DFT results

- SrPd6As4 in P-6m2, (0001) surface: RPA, on RPBE's structures adsorption energy of H in the RPA -0.37 eV, adsorption energy of CO in the RPA -0.79 eV, adsorption energy of H less that of CO in the RPA 0.43 eV
- TaGa3 in I4/mmm, (112) surface, sites: 1: RPA, on RPBE's structures adsorption energy of H in the RPA -0.39 eV, adsorption energy of OH in the RPA -0.86 eV, adsorption energy of H less that of OH in the RPA 0.47 eV